First-principles data

BaNi2Ge2 (I4/mmm), r2SCAN structure / HSE06 / ballistic-limit conductance per cross-sectional area, current crossing the (001) plane: 0.275 ×10¹⁵ S/m² / ballistic-limit conductance per cross-sectional area, current crossing the (100) plane: 0.624 ×10¹⁵ S/m² / ballistic-limit conductance per cross-sectional area, current crossing the (110) plane: 0.573 ×10¹⁵ S/m² / ballistic-limit conductance per cross-sectional area, current crossing the (101) plane: 0.621 ×10¹⁵ S/m² / ballistic-limit conductance per cross-sectional area, current crossing the (111) plane: 0.575 ×10¹⁵ S/m²
monoclinic P21/c ZrO2 doped with 6.25% Sn on the cation sites, cell and ions relaxed to zero stress, single Zr30Sn2O64 SQS cell / r2SCAN+rVV10 / ECN(Sn): 6.5 / average bond distance of Sn to its bonded neighbors: 2.113 Å / ECN(Zr): 6.7 / average bond distance of Zr to its bonded neighbors: 2.141 Å / ECN(O): 3.4 / average bond distance of O to its bonded neighbors: 2.141 Å
In ad-cluster of 3 atoms on Al(111), most stable structure that is 3D or stands on the surface / r2SCAN+rVV10 / shortest intracluster In–In distance: 2.99 Å / shortest distance to a surface Al atom: 2.83 Å / cluster net spin magnetic moment from Hirshfeld analysis: 0.0 μ_B / adhesion energy relative to the free cluster frozen in its supported geometry (positive = bound): 3.82 eV
gas-phase dissociation MoCp(NH2)⁻ → MoCp⁻ + NH2 / ωB97M-V//ωB97X-D3(BJ) (remark: not checked against measurements) / energy of dissociation at 0 K: 3.67 eV